Computed values

AgAl3 (C2/m), started as P-1 by PBE+D3(BJ) → N(E) within ~0.2 eV of EF 0.368 states/eV per atom
TaWSe3Te (#156) by DFT-LDA → N(E) within ~0.2 eV of EF 0.469 states/eV per atom
Hg2Au3 (#12) by optB88-vdW → N(E) within ~0.2 eV of EF 0.273 states/eV per atom
VLaNaO4 (#107), shear strain of +3.6% between the [001] and [100] directions by DFT-LDA → N(E) within ~0.2 eV of EF 0.503 states/eV per atom, spin polarization around the Fermi energy 83.55 %, maximum atom-resolved spin moment 0.648 Bohr magnetons
face-centered cubic Cu by DFT-LDA → N(E) within ~0.2 eV of EF 0.287 states/eV per atom, average electron speed at the Fermi level 11.19 10⁵ m/s, E − E_bcc -44.54 meV per atom
InCuPt2 (#123) by GGA-PBE → N(E) within ~0.2 eV of EF 0.254 states/eV per atom, average electron speed at the Fermi level 6.140 10⁵ m/s
Zr2NdNaO6 (#225) by LAK → N(E) within ~0.2 eV of EF 0.833 states/eV per atom, spin polarization around the Fermi energy 93.67 %, maximum atom-resolved spin moment 2.988 Bohr magnetons
Sn2Ag3In2 (#12) by DFT-LDA → N(E) within ~0.2 eV of EF 0.353 states/eV per atom
SnIn (#194), (11-20) in-plane biaxial strain of +1%, no out-of-plane cell relaxation by DFT-LDA (remark: doubtful) → N(E) within ~0.2 eV of EF 0.559 states/eV per atom, average electron speed at the Fermi level 10.61 10⁵ m/s
PbSi3 (#12) by r²SCAN (remark: doubtful) → N(E) within ~0.2 eV of EF 0.032 states/eV per atom
C15 Ir2Sr, -1% (001) biaxial strain by GGA-PBEsol → N(E) within ~0.2 eV of EF 1.023 states/eV per atom, energy difference ΔE with respect to the unstrained lattice 2.443 meV per atom, half-trace of the in-plane stress tensor (compression negative) -2.158 GPa
ZrCrN2 (P4/mmm) by PW91 → N(E) within ~0.2 eV of EF 0.349 states/eV per atom, average electron speed at the Fermi level 5.836 10⁵ m/s, spin polarization around the Fermi energy 15.27 %, maximum atom-resolved spin moment 2.568 Bohr magnetons
InAu2 (#194), external pressure of 10 GPa by PBE+D3(BJ) → N(E) within ~0.2 eV of EF 0.225 states/eV per atom
Si2GeSn (P3m1) by GGA-PBE → N(E) within ~0.2 eV of EF 0.103 states/eV per atom
RuRh (C2), at 4 GPa by LAK → N(E) within ~0.2 eV of EF 0.907 states/eV per atom
TiNbO4 (Cmmm) by GGA-PBEsol → N(E) within ~0.2 eV of EF 0.588 states/eV per atom